{"formula": "gas-phase oxidative-addition pathway from Rh(CH2CHCH2)(CO) + HBr to RhH(CH2CHCH2)Br(CO)", "xc": "ωB97X-D3(BJ)", "Hirshfeld atomic charge q(Rh) in the product [e]": 0.33}